Calculated properties

| Crystal | Space group | Case | Method | Thermoelectric power from AMSET for 10¹⁹ holes/cm³ at room temperature [μV K⁻¹] | Maximum p-type power factor at room temperature from AMSET [μW/(cm K²)] | Peak thermoelectric power factor (PF) for holes along the most favorable axis calculated with AMSET at room temperature [μW/(cm K²)] | Ratio of the maximum p-type power factor along the best axis to the worst-axis power factor at the same carrier concentration (AMSET, 300 K) | Dimensionless figure of merit at room temperature, optimized over hole concentration, for an assumed phonon thermal conductivity |
|---|---|---|---|---|---|---|---|---|
| monoclinic Cs2 Na1 Ni1 Pd2 Rh1 Te6 | C2/m | temperature: 300, bands: hse06, carriers: holes, doping: 19 | AMSET without the carriers' screening of phonons (r²SCAN's bands fitted to HSE06's, with spin-orbit coupling) | 428 | 16.8 | 25.7 | 2.1 | 0.40 |